r2SCAN + T-matrix and Boltzmann transport predicts that Si on Zn's site in ZnTe in F-43m (neutral, Si relaxed off the site, like an interstitial beside a vacancy, 1e20 defects/cm³, 300 K, relaxation-time approximation) (remark: this method missed its lab check) has a phonon frequency f_50 at 50% of the accumulated κph of 0.88 THz and a phonon mean free path ℓ at which the normalised accumulated κ is 50% of 360 nm.

PBEsol (partly with r2SCAN force constants) + T-matrix and Boltzmann transport gives substitutional Fe on the C site (Fe_C) in 4H-silicon carbide in P63mc (4H polytype, quasi-cubic (k) C site, charge +1, 1 unpaired electron, Fe relaxed off the site, like an interstitial beside a vacancy, no free-carrier scattering, 1e20 defects/cm³, 300 K, relaxation-time approximation) (remark: the same calculation in r2SCAN missed its lab check on dopants that give free carriers; the defect's scattering is probably a little low; leaves out scattering by the defect's spin or reorientation; may not be converged in the phonon mesh; from a small supercell, whose images affect the defect strongly) a phonon frequency f_50 at 50% of the accumulated κph of 2.0 THz and a phonon mean free path ℓ at which the normalised accumulated κ is 50% of 1200 nm.

PBEsol (partly with r2SCAN force constants) + T-matrix and Boltzmann transport predicts that Rh on Si's site in zinc-blende GeSi in F-43m (ordered model, neutral, 1 unpaired electron, 1e20 defects/cm³, 300 K, relaxation-time approximation) (remark: the same calculation in r2SCAN missed its lab check; leaves out scattering by the defect's spin or reorientation; rough, as its electronic state depends on the k-points; the real, disordered material conducts heat much less well) has a phonon frequency f_50 at 50% of the accumulated κph of 2.4 THz and a phonon mean free path ℓ at which the normalised accumulated κ is 50% of 92 nm.

PBEsol (partly with r2SCAN force constants) + T-matrix and Boltzmann transport predicts that Al in an interstitial position (Al_i) in cubic indium arsenide in F-43m (BTE-RTA, T = 300 K, q = +3, n_def = 1e20 cm⁻³, carrier-phonon scattering not included) (remark: the same calculation in r2SCAN missed its lab check on dopants that give free carriers; the defect's scattering is probably a little low; the host's gap nearly or wholly closes in this functional) has a phonon frequency f_50 at 50% of the accumulated κph of 0.77 THz and a phonon mean free path ℓ at which the normalised accumulated κ is 50% of 480 nm.

r2SCAN + T-matrix and Boltzmann transport predicts that substitutional Bi on the Si site (Bi_Si) in beta-silicon nitride (1E20 defects/cm3 of charge -1, Bi shifted off its lattice site (interstitial-like, adjacent vacancy), no phonon scattering by carriers, single-mode RTA, 300 K) (remark: this method missed its lab check on dopants that give free carriers; the defect's scattering is probably a little low; this method makes the pure crystal's conductivity far too high) has a phonon frequency f_50 at 50% of the accumulated κph of 5.0 THz and a phonon mean free path ℓ at which the normalised accumulated κ is 50% of 45 nm.

HSE06 (partly with r2SCAN force constants) + T-matrix and Boltzmann transport gives a substitutional Sr impurity (Sr_Si) in c-silicon (charge state +1, 1 unpaired electron, off-center Sr, free-carrier scattering neglected, defect concentration 1×10²⁰ cm⁻³, T = 300 K, RTA) (remark: the same calculation in r2SCAN missed its lab check on dopants that give free carriers; leaves out scattering by the defect's spin or reorientation; rough, as its spin state depends on the k-points; rough, as an atom is too loosely held to be harmonic) a phonon frequency f_50 at 50% of the accumulated κph of 1.7 THz and a phonon mean free path ℓ at which the normalised accumulated κ is 50% of 170 nm.

PBEsol (partly with r2SCAN force constants) + T-matrix and Boltzmann transport gives substitutional Mn on the Zn site (Mn_Zn) in zincite (zinc oxide) (neutral defect with 5 unpaired electrons, concentration 1 × 10²⁰ cm⁻³, T = 300 K, RTA) (remark: the same calculation in r2SCAN missed its lab check; leaves out scattering by the defect's spin or reorientation) a phonon frequency f_50 at 50% of the accumulated κph of 2.0 THz and a phonon mean free path ℓ at which the normalised accumulated κ is 50% of 130 nm.